First-principles data

[PBEsol] SeTe5Zn6 [#156] (remark: doubtful): static dielectric constant ε0 = 11.1
[PBEsol] NaScTe2 [#160] (remark: doubtful): static dielectric constant ε0 = 16.6
[r2SCAN] Mg2SiO4 (magnesium orthosilicate) [#36], (001)-plane biaxial strain: +1.2%: static dielectric constant ε0 = 17.7 [expt.: unstrained Mg2SiO4 (Pnma): static permittivity 6.22]
[PBEsol] Cs2PdSe2 [#71], lattice parameters set to Cs2PdS2 values: static dielectric constant ε0 = 9.3